DFT results

According to r2SCAN+U, NaPu2F6 (I4/mmm, No. 139) has a plasma frequency of 0.78 eV, a rms Fermi velocity of 0.74 ×10⁵ m/s, a resistivity times mean free path of 62.2 ×10⁻¹⁶ Ω m², a lowest plasma frequency of 0.00 eV, a highest plasma frequency of 0.96 eV and a resistivity times mean free path along best axis of 41.5 ×10⁻¹⁶ Ω m².
At the r2SCAN level, YPdAuSn (F-43m) shows a plasma frequency of 5.48 eV, a rms Fermi velocity of 8.25 ×10⁵ m/s and a resistivity times mean free path of 14.2 ×10⁻¹⁶ Ω m².
According to r2SCAN, LaPd5P2 (Immm) has a plasma frequency of 3.09 eV, a rms Fermi velocity of 3.65 ×10⁵ m/s, a resistivity times mean free path of 20.0 ×10⁻¹⁶ Ω m², a lowest plasma frequency of 2.98 eV, a highest plasma frequency of 3.21 eV and a resistivity times mean free path along best axis of 18.0 ×10⁻¹⁶ Ω m².
According to r2SCAN, AgNiTiS3 (P2_1/m, No. 11) has a plasma frequency of 1.64 eV, a rms Fermi velocity of 2.06 ×10⁵ m/s, a resistivity times mean free path of 42.2 ×10⁻¹⁶ Ω m², a lowest plasma frequency of 0.96 eV, a highest plasma frequency of 2.37 eV and a resistivity times mean free path along best axis of 22.5 ×10⁻¹⁶ Ω m².
At the r2SCAN level, Ti4IrAl (C2/m) shows a plasma frequency of 3.18 eV, a rms Fermi velocity of 3.08 ×10⁵ m/s, a resistivity times mean free path of 15.8 ×10⁻¹⁶ Ω m², a lowest plasma frequency of 2.22 eV, a highest plasma frequency of 4.17 eV and a resistivity times mean free path along best axis of 9.80 ×10⁻¹⁶ Ω m².
According to r2SCAN, Ba6Au3Bi (P2_1/m, No. 11) has a plasma frequency of 1.27 eV, a rms Fermi velocity of 2.16 ×10⁵ m/s, a resistivity times mean free path of 70.9 ×10⁻¹⁶ Ω m², a lowest plasma frequency of 1.11 eV, a highest plasma frequency of 1.45 eV and a resistivity times mean free path along best axis of 56.3 ×10⁻¹⁶ Ω m².
At the r2SCAN level, ZrCr3Ge2 (P63/mmc) shows a plasma frequency of 1.79 eV, a rms Fermi velocity of 2.16 ×10⁵ m/s, a resistivity times mean free path of 37.1 ×10⁻¹⁶ Ω m², a lowest plasma frequency of 1.75 eV, a highest plasma frequency of 1.85 eV and a resistivity times mean free path along best axis of 36.0 ×10⁻¹⁶ Ω m².
At the r2SCAN level, La2CuN (Cmcm) shows a plasma frequency of 3.56 eV, a rms Fermi velocity of 4.71 ×10⁵ m/s, a resistivity times mean free path of 18.8 ×10⁻¹⁶ Ω m², a lowest plasma frequency of 1.78 eV, a highest plasma frequency of 4.88 eV and a resistivity times mean free path along best axis of 10.1 ×10⁻¹⁶ Ω m².
According to r2SCAN, Y4HfP5 (I4/mmm) has a plasma frequency of 3.50 eV, a rms Fermi velocity of 7.46 ×10⁵ m/s, a resistivity times mean free path of 30.7 ×10⁻¹⁶ Ω m², a lowest plasma frequency of 3.03 eV, a highest plasma frequency of 3.71 eV and a resistivity times mean free path along best axis of 28.0 ×10⁻¹⁶ Ω m².
According to r2SCAN, TaNb2Ru (F-43m) has a plasma frequency of 5.79 eV, a rms Fermi velocity of 6.13 ×10⁵ m/s and a resistivity times mean free path of 9.67 ×10⁻¹⁶ Ω m².
At the r2SCAN level, Sc2Ru2Al (Immm, No. 71) shows a plasma frequency of 3.68 eV, a rms Fermi velocity of 3.75 ×10⁵ m/s, a resistivity times mean free path of 15.3 ×10⁻¹⁶ Ω m², a lowest plasma frequency of 3.28 eV, a highest plasma frequency of 3.88 eV and a resistivity times mean free path along best axis of 14.3 ×10⁻¹⁶ Ω m².
At the r2SCAN level, YNbB4 (P6/mmm, No. 191) shows a plasma frequency of 4.53 eV, a rms Fermi velocity of 7.29 ×10⁵ m/s, a resistivity times mean free path of 18.2 ×10⁻¹⁶ Ω m², a lowest plasma frequency of 3.49 eV, a highest plasma frequency of 4.97 eV and a resistivity times mean free path along best axis of 15.1 ×10⁻¹⁶ Ω m².
At the r2SCAN level, ordered BaIn2Ga1.5Al0.5 (P-4m2, No. 115) shows a plasma frequency of 3.34 eV, a rms Fermi velocity of 7.38 ×10⁵ m/s, a resistivity times mean free path of 35.0 ×10⁻¹⁶ Ω m², a lowest plasma frequency of 2.27 eV, a highest plasma frequency of 3.77 eV and a resistivity times mean free path along best axis of 28.4 ×10⁻¹⁶ Ω m².
According to r2SCAN, perovskite-type NdRh3B has a plasma frequency of 3.70 eV, a rms Fermi velocity of 3.81 ×10⁵ m/s, a resistivity times mean free path of 16.6 ×10⁻¹⁶ Ω m² and a spin polarisation of current of -31 %.
According to r2SCAN, ZrMnRh4Zn2 (P4/mmm, No. 123) has a plasma frequency of 3.09 eV, a rms Fermi velocity of 3.34 ×10⁵ m/s, a resistivity times mean free path of 18.4 ×10⁻¹⁶ Ω m², a lowest plasma frequency of 3.00 eV, a highest plasma frequency of 3.13 eV and a resistivity times mean free path along best axis of 17.5 ×10⁻¹⁶ Ω m².
At the r2SCAN level, TiNbMoZn (P4mm, No. 99) shows a plasma frequency of 4.14 eV, a rms Fermi velocity of 3.52 ×10⁵ m/s, a resistivity times mean free path of 11.2 ×10⁻¹⁶ Ω m², a lowest plasma frequency of 3.95 eV, a highest plasma frequency of 4.23 eV and a resistivity times mean free path along best axis of 10.7 ×10⁻¹⁶ Ω m².
According to r2SCAN, Ca2Ni5Zn12 (R-3m, No. 166) has a plasma frequency of 3.91 eV, a rms Fermi velocity of 4.34 ×10⁵ m/s, a resistivity times mean free path of 15.0 ×10⁻¹⁶ Ω m², a lowest plasma frequency of 3.36 eV, a highest plasma frequency of 4.83 eV and a resistivity times mean free path along best axis of 10.4 ×10⁻¹⁶ Ω m².
According to r2SCAN, Hf3Mo2Pd (Cmmm) has a plasma frequency of 5.06 eV, a rms Fermi velocity of 4.14 ×10⁵ m/s, a resistivity times mean free path of 8.80 ×10⁻¹⁶ Ω m², a lowest plasma frequency of 4.54 eV, a highest plasma frequency of 5.96 eV and a resistivity times mean free path along best axis of 6.43 ×10⁻¹⁶ Ω m².
At the r2SCAN level, Ti5NiRu4 (P4/mmm, No. 123) shows a plasma frequency of 3.00 eV, a rms Fermi velocity of 3.79 ×10⁵ m/s, a resistivity times mean free path of 25.1 ×10⁻¹⁶ Ω m², a lowest plasma frequency of 2.73 eV, a highest plasma frequency of 3.13 eV and a resistivity times mean free path along best axis of 24.4 ×10⁻¹⁶ Ω m².
According to r2SCAN+U, Ba2NiReO6 (Fm-3m) has a plasma frequency of 1.21 eV, a rms Fermi velocity of 1.32 ×10⁵ m/s, a resistivity times mean free path of 52.5 ×10⁻¹⁶ Ω m² and a spin polarisation of current of 100 %.
At the r2SCAN level, BaPdZn2 (R3m, No. 160) shows a plasma frequency of 4.94 eV, a rms Fermi velocity of 6.24 ×10⁵ m/s, a resistivity times mean free path of 14.0 ×10⁻¹⁶ Ω m², a lowest plasma frequency of 3.23 eV, a highest plasma frequency of 5.60 eV and a resistivity times mean free path along best axis of 11.7 ×10⁻¹⁶ Ω m².
At the r2SCAN level, Nb2AuSn (I4/mmm, No. 139) shows a plasma frequency of 4.62 eV, a rms Fermi velocity of 6.93 ×10⁵ m/s, a resistivity times mean free path of 17.4 ×10⁻¹⁶ Ω m², a lowest plasma frequency of 3.41 eV, a highest plasma frequency of 5.12 eV and a resistivity times mean free path along best axis of 14.5 ×10⁻¹⁶ Ω m².
According to r2SCAN, TiRh3Zn2 (Cmmm, No. 65) has a plasma frequency of 3.59 eV, a rms Fermi velocity of 5.04 ×10⁵ m/s, a resistivity times mean free path of 20.4 ×10⁻¹⁶ Ω m², a lowest plasma frequency of 3.21 eV, a highest plasma frequency of 4.01 eV and a resistivity times mean free path along best axis of 17.3 ×10⁻¹⁶ Ω m².
According to r2SCAN, Ti2FeNi9 (P4/mmm, No. 123) has a plasma frequency of 2.58 eV, a rms Fermi velocity of 2.90 ×10⁵ m/s, a resistivity times mean free path of 29.5 ×10⁻¹⁶ Ω m², a lowest plasma frequency of 2.41 eV, a highest plasma frequency of 2.66 eV and a resistivity times mean free path along best axis of 26.4 ×10⁻¹⁶ Ω m².
At the r2SCAN level, Ti5Ir6Cu (Immm) shows a plasma frequency of 3.96 eV, a rms Fermi velocity of 4.00 ×10⁵ m/s, a resistivity times mean free path of 14.0 ×10⁻¹⁶ Ω m², a lowest plasma frequency of 2.09 eV, a highest plasma frequency of 6.17 eV and a resistivity times mean free path along best axis of 5.68 ×10⁻¹⁶ Ω m².
At the r2SCAN+rVV10 level, Ni3Bi2 (P-3m1, No. 164) shows a plasma frequency of 4.51 eV, a rms Fermi velocity of 4.26 ×10⁵ m/s, a resistivity times mean free path of 10.9 ×10⁻¹⁶ Ω m², a lowest plasma frequency of 3.62 eV, a highest plasma frequency of 4.90 eV and a resistivity times mean free path along best axis of 9.55 ×10⁻¹⁶ Ω m².
According to r2SCAN, SrIr2Zn3 (Cmcm) has a plasma frequency of 3.26 eV, a rms Fermi velocity of 3.78 ×10⁵ m/s, a resistivity times mean free path of 20.0 ×10⁻¹⁶ Ω m², a lowest plasma frequency of 2.24 eV, a highest plasma frequency of 4.06 eV and a resistivity times mean free path along best axis of 14.5 ×10⁻¹⁶ Ω m².
According to r2SCAN, Y7SbS5 (Cmcm) has a plasma frequency of 2.39 eV, a rms Fermi velocity of 2.93 ×10⁵ m/s, a resistivity times mean free path of 27.7 ×10⁻¹⁶ Ω m², a lowest plasma frequency of 1.89 eV, a highest plasma frequency of 2.75 eV and a resistivity times mean free path along best axis of 22.5 ×10⁻¹⁶ Ω m².
According to r2SCAN, ScIr3 (I4/mmm, No. 139) has a plasma frequency of 4.65 eV, a rms Fermi velocity of 4.40 ×10⁵ m/s, a resistivity times mean free path of 11.1 ×10⁻¹⁶ Ω m², a lowest plasma frequency of 3.09 eV, a highest plasma frequency of 5.26 eV and a resistivity times mean free path along best axis of 8.70 ×10⁻¹⁶ Ω m².
At the r2SCAN+rVV10 level, Tl4TeSe2 (Cmcm, No. 63) shows a plasma frequency of 1.14 eV, a rms Fermi velocity of 3.45 ×10⁵ m/s, a resistivity times mean free path of 141 ×10⁻¹⁶ Ω m², a lowest plasma frequency of 0.80 eV, a highest plasma frequency of 1.47 eV and a resistivity times mean free path along best axis of 85.8 ×10⁻¹⁶ Ω m².
At the r2SCAN+U level, La3CeCu2O8 (P4mm) shows a plasma frequency of 2.56 eV, a rms Fermi velocity of 3.59 ×10⁵ m/s, a resistivity times mean free path of 40.8 ×10⁻¹⁶ Ω m², a lowest plasma frequency of 0.04 eV, a highest plasma frequency of 3.13 eV and a resistivity times mean free path along best axis of 27.2 ×10⁻¹⁶ Ω m².
At the r2SCAN level, LaRh5Si2 (Immm, No. 71) shows a plasma frequency of 3.77 eV, a rms Fermi velocity of 4.31 ×10⁵ m/s, a resistivity times mean free path of 16.0 ×10⁻¹⁶ Ω m², a lowest plasma frequency of 3.38 eV, a highest plasma frequency of 4.34 eV and a resistivity times mean free path along best axis of 12.9 ×10⁻¹⁶ Ω m².